Computed values

* Ga3Al2P4Sb (space group Cm), Sn substituting for Al (next to 4 P), 1 in 6: HSE calculated largest gap near E_F 1.313 eV, calculated gap between the highest occupied and lowest unoccupied levels 0.000 eV
* Y3Pt4Ge4 (space group C2/m): GGA-PBEsol electronic density of states near the Fermi level (within about 0.4 eV) 0.396 states/eV per atom
* SrIrCuO₅ (space group C2/c): r²SCAN unit-cell parameter a 6.346 angstrom, unit cell dimension b 9.404 angstrom, lattice constant c 7.191 angstrom
* ordered WS₁.₅Se₀.₅ (space group Imm2), neutral S monovacancy (site 1 of 3), 24-atom supercell: HSE06+D3(BJ) calculated largest gap near E_F 0.752 eV, calculated gap between the highest occupied and lowest unoccupied levels 0.752 eV